Calculated properties

## Pmc2<sub>1</sub> ScAlN<sub>2</sub>(110)/Pm-3m FeCo(110) interface
r²SCAN+rVV10 results
remark: this method missed its lab check
out-of-plane optical permittivity ε<sub>∞</sub>,⊥ of the film: 5.37

## I4<sub>1</sub>md TaAs(001) deposited on Cmce Bi<sub>2</sub>TeO<sub>6</sub>(010)
r²SCAN+rVV10 with HSE06 band edges results
remark: this method failed a lab check: a barrier's change between two metals on one substrate
Φ<sub>Bn</sub>: 0.19 eV
Φ<sub>Bp</sub>: 2.77 eV